Simulation summary

When the reaction O-H* + Ru(EtCp)2 → O-Ru(EtCp)* + EtCpH (Ru(EtCp)2 = bis(ethylcyclopentadienyl)ruthenium) at a full inhibitor layer of (dimethylamino)dimethyl(octyl)silane (bound by SiMe2(nOct)(NMe2) + H* → SiC10H23* + C2H7N; 2.8 per nm²), less one molecule per cell, on amorphous SiO2 with 4.1 OH/nm² (slab cell with a surface area of 1.45 nm²) is calculated with optB88-vdW//r2SCAN+rVV10 (remark: not checked against measurements; an unconfirmed saddle; one patch of a glass that a learned potential made; the reference layer relaxed to a lower form; the slab has a lower form), the TS energy relative to separated reactants is 0.72 eV and the activation barrier from the adsorbed state is 1.92 eV.
We ran r2SCAN+rVV10 on the reaction [C8H17O3P]H* + HfCl4 → [C8H17O3P]HfCl3* + HCl at a full inhibitor layer of octylphosphonic acid (bound by OctPO3H2 → PC8H18O3* + ½ H2; 5.4 per nm²), less one molecule per cell, on bare Cu(111) slab (slab cell with a surface area of 1.48 nm²) (remark: the reference layer relaxed to a lower form) and found that its q_Bader of the reacting O atom at the transition state is -1.51 e, its q_Bader of the reacting H atom at the transition state is 0.41 e, its q_Bader of the reacting Hf atom at the transition state is 2.57 e and its q_Bader of the reacting Cl atom at the transition state is -0.41 e.